First-principles data

We ran DFT (r2SCAN) on a film, in (100) orientation, of SrFeCoSi$_{2}$ (approximately 12 Å thick) (remark: doubtful) and found that its vacuum work function is 3.83 eV. When the (100) facet of Mg$_{3}$Zn$_{2}$ (No. 71) (film 8.8 angstroms in thickness) is calculated with DFT (PBEsol), the vacuum work function is 4.05 eV. We ran DFT (r2SCAN) on the (11-20) facet of Mn$_{4}$AlSnC$_{2}$ (No. 187) (film 4.4 angstroms in thickness) (remark: not the ground state; doubtful) and found that its vacuum work function is 4.16 eV. We ran r²SCAN+rVV10 on the (110) surface of MgCoAs (Pnma) (8.4 Å film) (remark: doubtful) and found that its vacuum work function is 3.97 eV. When the (10-10) facet of Sc$_{3}$RuGa$_{2}$Al$_{3}$ (No. 189) (film 11.4 angstroms in thickness) is calculated with HSEsol, the vacuum work function is 3.75 eV. When a film, in (110) orientation, of Mg$_{4}$ZnGa (approximately 12 Å thick) is calculated with HSE12, the vacuum work function is 3.88 eV. We ran HISS+SOC on a film, in (010) orientation, of Zr$_{3}$Pt$_{3}$ZnAl$_{2}$ (thickness ≈ 12 Å, indexed as {10-10} in the underlying hexagonal cell, Pd substituted for the outermost Pt) and found that its vacuum work function is 3.80 eV. When a (010) film of La5RuSn2 (about 12 Å thick (on the ordered crystal's own axes), with Lu for the outermost La) is calculated with SG4, the vacuum work function is 3.25 eV. When the (11-20) facet of Ni$_{2}$AuSn$_{4}$ (No. 166) (film 10.5 angstroms in thickness) is calculated with DFT (PBEsol), the vacuum work function is 4.53 eV. When the (100) facet of CoNi$_{2}$Zn (No. 139) (film 3.5 angstroms in thickness) is calculated with PBEsol+SOC, the vacuum work function is 4.72 eV. When the (010) facet of Sr$_{2}$PdAuIn$_{4}$ (No. 38) (film 9.1 angstroms in thickness) is calculated with DFT (PBEsol), the vacuum work function is 3.60 eV. We ran DFT (PBEsol) on the (11-20) surface of MnFe (P-6m2) (8.5 Å film) (remark: doubtful) and found that its vacuum work function is 4.06 eV. We ran vdW-DF on a film, in (10-10) orientation, of Zr$_{8}$NO$_{2}$ (about 12 Å thick, orientation given in the ordered crystal's axes, with selenium in place of the outermost oxygen) and found that its vacuum work function is 3.11 eV. When the (10-10) facet of NbCrSi (No. 189) (film 22.8 angstroms in thickness) is calculated with DFT (PBEsol), the vacuum work function is 4.35 eV. When an atomically thin sheet of ZrVS$_{2}$Se$_{2}$ (No. 10) (2L) is calculated with TASK, the vacuum work function is 6.00 eV. We ran r²SCAN+rVV10 on the (10-11) facet of Co$_{2}$Sb$_{3}$ (No. 167) (film 5.2 angstroms in thickness) and found that its vacuum work function is 4.60 eV. We ran optB86b-vdW on the (10-10) facet of TiCu$_{2}$ (No. 191) (film 7.3 angstroms in thickness) and found that its vacuum work function is 4.95 eV. We ran HSEsol on the (10-10) surface of Hf6ZrTi2 (P6/mmm) (8.4 Å film) and found that its vacuum work function is 3.33 eV. We ran DFT (PBEsol) on the (001) facet of Ta$_{2}$RuPt (No. 12) (film 9.7 angstroms in thickness) and found that its vacuum work function is 4.38 eV. When the (100) facet of LaGa$_{3}$ (No. 12) (film 10.9 angstroms in thickness) is calculated with hybrid DFT (HSE06), the vacuum work function is 3.67 eV. We ran hybrid DFT (HSE06) on the (110) surface of Ti3GeC (Cmcm) (12.1 Å film) and found that its vacuum work function is 3.49 eV. We ran hybrid DFT (HSE06) on the (11-20) facet of BaGa$_{5}$ (No. 191) (film 9.1 angstroms in thickness) and found that its vacuum work function is 3.20 eV. We ran hybrid DFT (HSE06) on the (100) surface of FeCuAl (P4/nmm) (7.3 Å film) and found that its vacuum work function is 3.80 eV. When the (010) facet of YC (No. 12) (film 7.0 angstroms in thickness) is calculated with DFT (r2SCAN), the vacuum work function is 3.16 eV.